cubic ordered Sn0.375Ge0.625 in P-43m by DFT (LDA) => cell volume per atom 25.9 Å3/atom
orthorhombic Ga2AlP2As in Imm2, neutral As-on-Ga antisite defect (next to 4 P), relative to the pure elements, supercell of 30 atoms by DFT (LDA) (remark: doubtful: it includes the strain energy of another functional's geometry) => formation energy 2.25 eV
tetragonal ordered KMgSb0.75As0.25 in I4mm by DFT-PBEsol => formation energy from the elements -0.61 eV atom⁻¹
B2 rhodium aluminide by DFT-r2SCAN => cell volume per atom 13.2 Å3/atom